Within DFT (r2SCAN), Y2ScCu3O6 (C2/m) is found to have a mean electronic relative permittivity of 4.913 and a long-wavelength refractive index (mean over directions) of 2.217.

Within DFT-PBEsol, PbMg3Zn2Se6 (Cm) is found to have a mean electronic relative permittivity of 7.407 and a long-wavelength refractive index (mean over directions) of 2.722.

Within DFT-PBEsol, HfSi3C4 (P-4m2) (remark: doubtful) is found to have a mean electronic relative permittivity of 9.727 and a long-wavelength refractive index (mean over directions) of 3.119.

Within AM05+U, TiPd2O6 (P-31m) (remark: doubtful) is found to have a mean electronic relative permittivity of 14.42 and a long-wavelength refractive index (mean over directions) of 3.798.

Within DFT-PBEsol, Zn3Ga2Se6 (R3) (+1% uniaxial strain along [0001]) (remark: doubtful) is found to have a mean electronic relative permittivity of 7.599 and a long-wavelength refractive index (mean over directions) of 2.757.

Ag2InBS4 (I-4) (+2% biaxial strain in the (001) plane) was studied in DFT-PBEsol (remark: doubtful), where its mean electronic relative permittivity equals 8.135 and its long-wavelength refractive index (mean over directions) equals 2.852.

AuInTe2 (P1) (-1.6% biaxial strain in the (001) plane) was studied in DFT-PBEsol (remark: doubtful), where its mean electronic relative permittivity equals 16.98 and its long-wavelength refractive index (mean over directions) equals 4.121. Experimentally, AuInTe2 (amorphous) has a refractive index of 3.8 (film, at 650 nm).

CuBOSe (Cc) was studied in DFT-PBEsol (remark: doubtful), where its mean electronic relative permittivity equals 8.744 and its long-wavelength refractive index (mean over directions) equals 2.957.

TlTaF6 (R-3m) was studied in DFT-PBEsol, where its mean electronic relative permittivity equals 2.524, its long-wavelength refractive index (mean over directions) equals 1.589 and its birefringence (extraordinary less ordinary index) equals 0.028.

BeCdSeTe (Pmm2) was studied in DFT-PBEsol (remark: doubtful), where its mean electronic relative permittivity equals 7.837 and its long-wavelength refractive index (mean over directions) equals 2.799.

Within DFT (r2SCAN), Ba4Li3AgAs4 (Imm2) (remark: doubtful) is found to have a mean electronic relative permittivity of 8.605 and a long-wavelength refractive index (mean over directions) of 2.933.

CaMgO2 (Pmmn) was studied in DFT-PBEsol, where its mean electronic relative permittivity equals 3.639 and its long-wavelength refractive index (mean over directions) equals 1.908.

ScAl4Sb2P3 (P1) was studied in DFT-PBEsol, where its mean electronic relative permittivity equals 11.08 and its long-wavelength refractive index (mean over directions) equals 3.328.

chalcopyrite MgSiAs2 (at 0.5 GPa) was studied in DFT-PBEsol (remark: doubtful), where its mean electronic relative permittivity equals 10.25 and its long-wavelength refractive index (mean over directions) equals 3.201.

KAgPtF6 (P312) was studied in r²SCAN+D3(BJ)-ATM, where its mean electronic relative permittivity equals 2.346, its long-wavelength refractive index (mean over directions) equals 1.532 and its birefringence (extraordinary less ordinary index) equals -0.137.

Na3AgCl3Br (Pm-3m) was studied in DFT (LDA), where its mean electronic relative permittivity equals 3.401, its long-wavelength refractive index (mean over directions) equals 1.844 and its birefringence (extraordinary less ordinary index) equals 0.000.

Within DFT (r2SCAN), Mg4GeSe5 (I4/m) (+1.5% biaxial strain in the (001) plane) (remark: doubtful: two programs disagree under PBEsol) is found to have a mean electronic relative permittivity of 9.619 and a long-wavelength refractive index (mean over directions) of 3.102.

Within DFT-PBEsol, Cs2KRbAu4Se4 (Imm2) (+1% uniaxial strain along [100]) is found to have a mean electronic relative permittivity of 4.836 and a long-wavelength refractive index (mean over directions) of 2.199.

Within DFT (r2SCAN), Sr4Po3S (Pm-3m) is found to have a mean electronic relative permittivity of 5.641, a long-wavelength refractive index (mean over directions) of 2.375 and a birefringence (extraordinary less ordinary index) of 0.000.

Within DFT (LDA), Mg2SnSiN4 (I-42m) (-4.5% uniaxial strain along [100]) is found to have a mean electronic relative permittivity of 5.283 and a long-wavelength refractive index (mean over directions) of 2.299.

Within DFT (r2SCAN), Zn2Cd2Se3Te (Pm) (remark: doubtful) is found to have a mean electronic relative permittivity of 6.897 and a long-wavelength refractive index (mean over directions) of 2.626.

Cs2TeCl4IBr (I4mm) was studied in r²SCAN+D3(BJ)-ATM, where its mean electronic relative permittivity equals 3.633, its long-wavelength refractive index (mean over directions) equals 1.906 and its birefringence (extraordinary less ordinary index) equals 0.174.

Within DFT-PBEsol, CdHgZn3S5 (Imm2) (remark: doubtful) is found to have a mean electronic relative permittivity of 6.948, a mean lattice thermal conductivity at 300 K of 3.757 W/(m K), a mean lattice thermal conductivity at 300 K with a single isotope of each element of 3.900 W/(m K) and a long-wavelength refractive index (mean over directions) of 2.636.

Within PBEsol+U, BeTe (F-43m) is found to have a mean electronic relative permittivity of 7.496, a long-wavelength refractive index (mean over directions) of 2.738 and a birefringence (extraordinary less ordinary index) of 0.000. In experiments on it, the electronic permittivity is 7 (zinc blende, 298 K, infrared reflection) and the refractive index is 2.65 (at 589 nm).

Within r²SCAN+D3(BJ), BeCd2ZnS4 (R3m) is found to have a mean electronic relative permittivity of 5.387, a long-wavelength refractive index (mean over directions) of 2.321 and a birefringence (extraordinary less ordinary index) of 0.069.

MgCdSi2Sb2P2 (C2) was studied in DFT-PBEsol (remark: doubtful), where its mean electronic relative permittivity equals 13.10 and its long-wavelength refractive index (mean over directions) equals 3.620.

Within DFT-PBEsol, La2SeSHF (P3m1) (1 + 1 superlattice) is found to have a mean electronic relative permittivity of 7.110, a long-wavelength refractive index (mean over directions) of 2.666 and a birefringence (extraordinary less ordinary index) of -0.003.

Ga3GeCN3 (Pm) (at 4.5 GPa) was studied in DFT (LDA), where its mean electronic relative permittivity equals 6.145 and its long-wavelength refractive index (mean over directions) equals 2.479.

Li2PbI4 (C2/m) was studied in AM05 (remark: doubtful), where its mean electronic relative permittivity equals 4.389 and its long-wavelength refractive index (mean over directions) equals 2.095.

Cd2SnS4 (I-42m) was studied in DFT-PBEsol, where its mean electronic relative permittivity equals 6.040, its long-wavelength refractive index (mean over directions) equals 2.458 and its birefringence (extraordinary less ordinary index) equals 0.039.

Within DFT-PBEsol, Cu2CdSiO4 (C2/m) (remark: doubtful) is found to have a mean electronic relative permittivity of 5.790 and a long-wavelength refractive index (mean over directions) of 2.406.

Within DFT (r2SCAN), RbPbTlBr6 (P312) (-0.75% biaxial strain in the (11-20) plane) is found to have a mean electronic relative permittivity of 3.438 and a long-wavelength refractive index (mean over directions) of 1.854.